## K3NaO2 [P-4m2, tetragonal]
SevenNet-0 (machine-learned potential) results
energy of formation: -1.06 eV/atom

## Be2Zn2Se3Te [R3m, rhombohedral]
DFT (r2SCAN) results
energy of formation: -0.72 eV/atom